DFT results

Formula	Symmetry	System	Theory	Remark	Result	observed
zincblende gallium arsenide	#216	Cr on the Ga site (CrGa), lowest-energy configuration for each charge state	HSE06 hybrid DFT	-	charge-state transition level (0/1-) referenced to the VBM 0.59 eV; shift per unit pressure of the (0/-1) defect level measured from the valence band edge, ET − EV 16 meV/GPa; pressure coefficient of EC − ε(0/-1) 101 meV/GPa	GaAs (F-43m): defect level above the valence band = 0.7 eV (for Cr, 300 K, acceptor)
monoclinic zirconium dioxide	-	Be on the Zr site (BeZr), net spin moment: 0 μB for charge 0, 1 μB for charge -1, metastable defect configuration for charge 0	r2SCAN meta-GGA	it has rearranged away from the named sites; the same atoms are lower as another defect; one charge is never the lowest (negative U); this method missed its lab check	charge-state transition level (0/1-) referenced to the VBM 0.34 eV; charge-state transition level (0/1-) under the CBM 3.82 eV	-
InGaZnO4	P2/m	Li on Zn's site next to N on O's site, with its cations ordered, on the O site with 2 Ga + 2 Zn neighbours at a mean 1.99 Å, net spin 1 μB at charge +3 and 2 μB at charge +2, in a metastable form at charge +2	HISS	one charge is never the lowest (negative U); this method missed its lab check	charge-state transition level (3+/2+) referenced to the VBM 3.15 eV; charge-state transition level (3+/2+) under the CBM 0.90 eV	-
alpha-gallium nitride	-	B on the Ga site paired with In on the Ga site (BGa–InGa), lowest-energy configuration for each charge state	HSE06 hybrid DFT	not checked against measurements	charge-state transition level (1+/0) referenced to the VBM 0.13 eV; shift per unit pressure of the (+1/0) defect level measured from the valence band edge, ET − EV -46 meV/GPa; pressure coefficient of EC − ε(+1/0) 84 meV/GPa	-
rhombohedral LaAlO3	R-3c	interstitial As	HSE06 hybrid DFT	a lower state may be missing; the guest may have taken a host atom's site; not converged with the cell's size; r2SCAN misplaces the host's 4f levels; the host's gap may be too narrow; this method missed its lab check	charge-state transition level (1-/3-) referenced to the VBM 4.28 eV; charge-state transition level (1-/3-) under the CBM 1.20 eV	-